Simulation summary

Crystal & Symmetry & Theory & Result \\
\hline
O1 Ta6 & #15 & r²SCAN, intrinsic part, bands filled at 300 K & σSH (r2SCAN) -883 ħ/e S/cm; unconventional spin Hall conductivity (r²SCAN, spin polarisation along the spin flow) 401 ħ/e S/cm \\
Ir1 Pt4 Se4 & #14 & r²SCAN, intrinsic part, bands filled at 300 K & σSH (r2SCAN) 73 ħ/e S/cm; unconventional spin Hall conductivity (r²SCAN, spin polarisation along the spin flow) 347 ħ/e S/cm \\
PbNb4O6 & P4/mmm & r²SCAN, intrinsic part, bands filled at 300 K & σSH (r2SCAN) -61 ħ/e S/cm; unconventional spin Hall conductivity (r²SCAN, spin polarisation along the spin flow) 52 ħ/e S/cm \\
Bi2 Ir3 S1 Se1 & #160 & r²SCAN, intrinsic part, bands filled at 300 K & σSH (r2SCAN) 389 ħ/e S/cm; unconventional spin Hall conductivity (r²SCAN, spin polarisation along the spin flow) 448 ħ/e S/cm \\
Pa2CdC & P63/mmc & r²SCAN, intrinsic part, bands filled at 300 K & σSH (r2SCAN) -13 ħ/e S/cm; unconventional spin Hall conductivity (r²SCAN, spin polarisation along the spin flow) 329 ħ/e S/cm \\
C7 N1 Ta12 & #146 & r²SCAN, intrinsic part, bands filled at 300 K & σSH (r2SCAN) -708 ħ/e S/cm; unconventional spin Hall conductivity (r²SCAN, spin polarisation along the spin flow) 423 ħ/e S/cm \\
Ge1 Pd5 Rh4 & #83 & r²SCAN, intrinsic part, bands filled at 300 K & σSH (r2SCAN) 520 ħ/e S/cm; unconventional spin Hall conductivity (r²SCAN, spin polarisation along the spin flow) 283 ħ/e S/cm \\
Bi2 Pt3 Sb1 & #194 & r²SCAN, intrinsic part, bands filled at 300 K & σSH (r2SCAN) 806 ħ/e S/cm \\